Computed values

PBEsol predicts that a (110)-oriented AlCoRhZn surface (F-43m, #216) (film 10.3 angstroms in thickness) has a work function of 4.8 eV.

HSE06 gives a (110)-oriented film of CuScY (~12 Å thick, indexed on the ordered crystal's axes) a work function of 3.0 eV.

TASK gives the (110) surface of NbMnFeAl (F-43m) (10.4 Å film) (remark: doubtful) a work function of 4.3 eV.

LDA predicts that a (0001)-oriented film of Ag3In3Mg (~11 Å thick, indexed on the ordered crystal's axes) has a work function of 4.4 eV.

HSEsol predicts that a (010)-oriented CuLa6Se5 surface (C2/m, #12) (film 19.1 angstroms in thickness) has a work function of 2.7 eV.

HSE12 gives a (010)-oriented Ag2CuZn3 surface (Cmmm, #65) (film 19.0 angstroms in thickness) a work function of 4.6 eV.

r2SCAN gives a (001)-oriented Au6CuIn2 surface (P42/mnm, #136) (film 8.0 angstroms in thickness) a work function of 4.6 eV.

PBEsol predicts that a (110)-oriented film of GaPdRhZn (approx. thickness 8 Å, Cd instead of the outermost Ga) (remark: doubtful) has a work function of 4.6 eV.

r2SCAN+SOC predicts that a (100)-oriented CGeY3 surface (Cmcm, #63) (film 5.5 angstroms in thickness) (remark: doubtful: the cells may differ in a second way, such as a distortion that only some of them made, so their differences needn't come from the stated change) has a work function of 2.7 eV.

r2SCAN+rVV10 gives a (110)-oriented IrNi4Sc5 surface (P4/mmm, #123) (film 8.8 angstroms in thickness) a work function of 3.8 eV.

HSE12s gives the (110) surface of Ti3Nb2C2N3 (I4/mmm) (8.6 Å film) a work function of 3.0 eV.

optB88-vdW predicts that a (11-20)-oriented AuSiY surface (P63mc, #186) (film 10.6 angstroms in thickness) has a work function of 3.9 eV.

PBEsol predicts that the (10-10) surface of In3Sb2 (P-3m1) (8.5 Å film) has a work function of 4.3 eV.

r2SCAN+SOC gives the (001) surface of TiPd4 (I4/m) (7.7 Å film) a work function of 4.7 eV.

SOGGA gives a (110)-oriented CuNi8 surface (I4/mmm, #139) (film 20.8 angstroms in thickness) a work function of 5.0 eV.

r2SCAN+rVV10 predicts that a (110)-oriented MnRuVZn surface (F-43m, #216) (film 8.3 angstroms in thickness) (remark: doubtful) has a work function of 4.8 eV.